First-principles data

Compound; Symmetry; Method; Result
CuInAsO3I; #2; r2SCAN+rVV10; calculated band gap 1.30 eV
V4Si9; #21; r2SCAN, with faces that a learned potential relaxed and DFT didn't; formation energy of a 5 nm particle, from slabs that a learned potential relaxed and DFT didn't -0.142 eV per atom